{"formula": "a-SiO₂ (4.1 OH/nm²)", "case": "reaction O-H* + RuCpEt(CO)2 → O-RuEt(CO)2* + CpH (RuCpEt(CO)2 = dicarbonyl(cyclopentadienyl)(ethyl)ruthenium) at a full inhibitor layer of bis(dimethylamino)dimethylsilane (bound by SiMe2(NMe2)2 + H* → SiC4H12N* + C2H7N; 2.1 per nm²), A = 1.45 nm², P = 10 Pa", "xc": "transition-state theory on optB88-vdW//r2SCAN+rVV10", "remark": "not checked against measurements; an unconfirmed saddle; one patch of a glass that a learned potential made; the slab has a lower form; with estimated vibrations", "Arrhenius activation energy for reaction from the adsorbed state (250 °C) [eV]": 2.22, "lg(k/s⁻¹) for the reaction starting from the adsorbed state, 250 °C": -9.5, "log10 of the reverse rate constant in s⁻¹ at 250 °C": 12.3, "log10 of the reactive uptake coefficient at 250 °C": -18.7}
{"formula": "clean (100) surface of TiN", "case": "reaction [C2H5S]* + Ru(EtCp)2 → EtCp* + [C2H5S]Ru(EtCp) (Ru(EtCp)2 = bis(ethylcyclopentadienyl)ruthenium) at a full inhibitor layer of ethanethiol (bound by EtSH → C2H5S* + ½ H2; 5.0 per nm²), less one molecule per cell,, A = 1.78 nm², P = 10 Pa", "xc": "transition-state theory on r2SCAN+rVV10", "remark": "not checked against measurements; from a constrained structure, not a true saddle; with estimated vibrations", "Arrhenius activation energy for reaction from the adsorbed state (250 °C) [eV]": 2.26, "log10 of the frequency factor for reaction of the adsorbed molecule in s⁻¹ at 250 °C": 13.5, "lg(k/s⁻¹) for the reaction starting from the adsorbed state, 250 °C": -8.3, "log10 of the reactive uptake coefficient at 250 °C": -26.7}
{"formula": "a-HfO₂ (6.7 OH/nm²)", "case": "reaction C2H3O2* + H2O → AcOH + OH* at a full inhibitor layer of acetic acid (bound by AcOH + OH* → C2H3O2* + H2O; 6.7 per nm²), A = 1.19 nm², P = 10 Pa", "xc": "transition-state theory on optB88-vdW//r2SCAN+rVV10", "remark": "r2SCAN+rVV10 missed its lab check on layers' densities and losses; a lower path may exist; an unconfirmed saddle; one patch of a glass that a learned potential made; the top comes before the co-reactant splits; with estimated vibrations", "Arrhenius activation energy for reaction from the adsorbed state (250 °C) [eV]": 1.20, "lg(k/s⁻¹) for the reaction starting from the adsorbed state, 250 °C": 3.1, "log10 of the reverse rate constant in s⁻¹ at 250 °C": 10.4, "log10 of the reactive uptake coefficient at 250 °C": -8.3}
{"formula": "bare Ru(0001)", "case": "reaction Ru(EtCp)2 → C14H17Ru* + H* (by C-H scission; Ru(EtCp)2 = bis(ethylcyclopentadienyl)ruthenium) at a full inhibitor layer of pinacolborane (bound by HBpin → BC6H12O2* + ½ H2; 2.5 per nm²), 1.57 nm² cell, gas at 10 Pa", "xc": "transition-state theory on optB88-vdW//r2SCAN+rVV10", "remark": "not checked against measurements; with estimated vibrations", "Arrhenius activation energy for reaction from the adsorbed state (250 °C) [eV]": 1.71, "lg(k/s⁻¹) for the reaction starting from the adsorbed state, 250 °C": -3.6, "log10 of the reverse rate constant in s⁻¹ at 250 °C": 7.2, "log10 of the reactive uptake coefficient at 250 °C": -15.2}
{"formula": "clean (111) surface of copper", "case": "reaction [C4H9S]* + AlEt3 → Et* + [C4H9S]AlEt2 (AlEt3 = triethylaluminium) at a full inhibitor layer of butanethiol (bound by BuSH → C4H9S* + ½ H2; 6.1 per nm²), A = 1.48 nm², P = 10 Pa", "xc": "transition-state theory on rev-vdW-DF2//r2SCAN+rVV10", "remark": "not checked against measurements; a higher saddle may lie on the way; a surface atom is drawn up, over an unknown barrier; an inhibitor lifts off the surface, over an unknown barrier; an unconfirmed saddle; with estimated vibrations", "Arrhenius activation energy for reaction from the adsorbed state (250 °C) [eV]": 1.83, "lg(k/s⁻¹) for the reaction starting from the adsorbed state, 250 °C": -5.1, "log10 of the reverse rate constant in s⁻¹ at 250 °C": 9.5, "log10 of the reactive uptake coefficient at 250 °C": -19.3}